DFT results

PBEsol+D3(BJ) gives Cd$_{2}$Mg$_{6}$S$_{7}$Se in No. 8 a calculated band gap of 2.44 eV.
HSE gives CdTe a calculated band gap of 1.55 eV. When it is measured, the band gap is 1.44 eV (298 K).